First-principles data

r²SCAN run on divanadium nitride (P-31m, trigonal), migration of the fluorine interstitial (remark: not checked against measurements; reaching this path from the most stable site may cost more) finished: activation energy for migration in the (001) plane neglecting zero-point energy = 0.72 eV, ZPE-corrected diffusion barrier in the (001) plane = 0.72 eV
RPBE on rescaled r2SCAN geometries run on N2TaTi (I4_1/amd, tetragonal), migration of the hydrogen interstitial (remark: not checked against measurements; the real crystal is probably full of vacancies, unlike this ideal one; by separate channels that join only at a higher energy) finished: activation energy for migration in the (001) plane neglecting zero-point energy = 0.71 eV, energy barrier to diffusion parallel to the (001) plane with zero-point vibrational energy from r2SCAN = 0.59 eV